Simulation summary

crystal & space group & case & functional & surface energy per unit area [J/m²] \\
\hline
HfTaOs4Al2 & P4/mmm & (001) surface & r²SCAN & 3.11 \\
(2 1 0) ordered TlSbSe₀.₅S₁.₅ surface & P1̄ & - & r²SCAN & 0.12 \\
(0 0 1) ordered Mg₁.₅Zn₀.₅Fe₂Pd₃Al₃ surface & Pmmm & - & r²SCAN & 1.49 \\
(0001) Co2 Rh1 surface & P3̄m1 & - & r²SCAN+rVV10 & 2.37 \\